Simulation summary

formula; case; functional; remark; optical permittivity along a; optical permittivity along b; optical permittivity along c
a (101) superlattice of rutile TiO2 and SiO2; 3 and 1 cation planes in turn, stress-free, space group P21/c, the ideal rutile cell's axes; LDA; the same calculation in PBEsol on the r2SCAN+rVV10 structure missed its lab check; 6.28; 6.42; 7.29
BaZrO₃ (perovskite, 8 f.u. cell, 2 Hf in place of Zr); one quasi-random cell, stress-free, space group Cmcm, pseudocubic axes a ≤ b ≤ c; PBEsol; "the same calculation in PBEsol on the r2SCAN+rVV10 structure missed its lab check; its symmetry isn't settled"; 4.88; 4.90; 4.90
(Sb, Li) co-doped anatase TiO₂ (3 Sb_Ti + 1 Li_Ti in 16 f.u.); lowest arrangement found, stress-free, space group C2, the ideal anatase cell's axes a ≤ b; PBEsol; the same calculation in PBEsol on the r2SCAN+rVV10 structure missed its lab check; 5.77; 5.77; 5.55
rutile TiO₂ supercell (16 formula units) with 1 Zn substituting for Ti and 2 F for O; lowest arrangement found, stress-free, space group C2/m, the ideal rutile cell's axes a ≤ b; PBEsol on r2SCAN+rVV10 geometries; this method missed its lab check; 6.77; 6.77; 8.14
rutile TiO2 with 2 W for Ti and 1 Ti vacancy in 16 formula units; lowest arrangement found, stress-free, space group Fmmm, the ideal rutile cell's axes a ≤ b; PBEsol on r2SCAN+rVV10 geometries; this method missed its lab check; 7.10; 7.10; 7.93
perovskite-type SrZrO₃ co-doped on the Zr sublattice with 1 Zn and 2 Ta per 8 formula units; lowest arrangement found, stress-free, space group P-1, pseudocubic axes a ≤ b ≤ c; PBEsol; the same calculation in PBEsol on the r2SCAN+rVV10 structure missed its lab check; 4.71; 4.69; 4.70
(111)-stacked superlattice of SrO and BaO, both in the sodium chloride structure; 3 and 1 cation planes in turn, stress-free, space group R-3m, pseudocubic axes a ≤ b ≤ c; LDA; the same calculation in PBEsol on the r2SCAN+rVV10 structure missed its lab check; 4.02; 4.02; 4.02
perovskite BaTiO3 with 1 Mg for Ti and 1 W for Ti in 8 formula units; lowest arrangement found, stress-free, space group Cm, pseudocubic axes a ≤ b ≤ c; PBEsol; the same calculation in PBEsol on the r2SCAN+rVV10 structure missed its lab check; 5.74; 5.74; 5.64